Calculated properties

non-crystalline In-Zn oxide of metal composition In:Zn = 5:1, O atom (of those within 4 Å) whose 1s level changes most at an O vacancy (charge 0)
functional: LAK with a full core hole on r2SCAN geometries
remark: such values missed their lab check; a learned potential made the glass; most sites may ionize in a larger cell; some sites aren't minima in HSE06; some sites include a lasting rearrangement of the glass
centroid of the O K-edge X-ray absorption spectrum from 528 to 548 eV, broadened by 1 eV, aligned to the experimental peak of ZnO and averaged over the 3 O sites coordinated by 2 In and 2 Zn: 538.47 eV
E_centroid (O K-edge XAS, 528–548 eV, 1 eV broadening, calibrated to expt. ZnO peak, avg. of the 4 sites bonded to 3 In): 538.34 eV
centroid of the O K-edge X-ray absorption spectrum from 528 to 548 eV, broadened by 1 eV, aligned to the experimental peak of ZnO and averaged over the 8 O sites coordinated by 3 In and 1 Zn: 538.21 eV
E_centroid (O K-edge XAS, 528–548 eV, 1 eV broadening, calibrated to expt. ZnO peak, avg. of the 4 sites bonded to 4 In): 538.07 eV
avg. O K-edge XAS ΔE_onset (21 sites, ref. same atom without defect): -0.26 eV
O K-edge absorption onset shift relative to the same atom without the defect, minimum over 21 sites: -0.63 eV

amorphous InGaZnO_x (In/Ga/Zn molar ratio 2/1/3), random O atom, without defects
functional: r2SCAN with a full core hole
remark: such values missed their lab check; a learned potential made the glass
O K-edge NEXAFS centroid position (528 to 548 eV, broadened by 1 eV, energy axis calibrated on the experimental ZnO peak, mean of 56 absorbing sites): 538.46 eV
centroid energy E_c of the O K-edge X-ray absorption spectrum (integration window 528–548 eV, 1 eV broadening, measured ZnO peak as energy calibrant, smallest value for 56 sites): 537.80 eV
centre of gravity of the oxygen K-edge X-ray absorption from 528 to 548 eV, with 1 eV broadening and the energy scale set by the measured ZnO peak, largest of 56 site values: 539.11 eV
O K-edge centroid scatter (1σ, 56 sites): 0.28 eV
centroid of the O K-edge X-ray absorption spectrum from 528 to 548 eV, broadened by 1 eV, aligned to the experimental peak of ZnO and averaged over the 3 O sites coordinated by 1 Ga and 2 Zn: 538.68 eV
centroid of the O K-edge X-ray absorption spectrum from 528 to 548 eV, broadened by 1 eV, aligned to the experimental peak of ZnO and averaged over the 3 O sites coordinated by 1 Ga and 3 Zn: 538.42 eV